Computed values

Formula & Symmetry & System & Method & Remark & Result \\
\hline
monoclinic hafnium dioxide & P2$_1$/c & vacancy-aluminum pair ($\mathrm{V_{O}}$–$\mathrm{Al_{Hf}}$), O site type: 3 × Hf at mean 2.08 Å, spin polarization 1 μB at q = 0 and 0 μB at q = -1, metastable minimum used for q = -1 & DD-r2SCAN & the host also self-traps holes; such values missed their lab check & vertical emission energy for radiative hole capture at charge state -1 4.32 eV; vertical photoionisation energy for hole release from charge state 0 6.35 eV \\
monoclinic zirconium oxide & - & zirconium interstitial ($\mathrm{Zr_{i}}$), M$_{tot}$ = 0 μ_B at q = +4, M$_{tot}$ = 1 μ_B at q = +3 & DFT-HSE06 & an unsure charge correction; such energies were too low in their lab check & vertical PL energy, conduction band electron captured by the defect at q = +4 1.49 eV; E$_{opt}$ (vertical), electron photoionization to the conduction band from charge +3 3.16 eV \\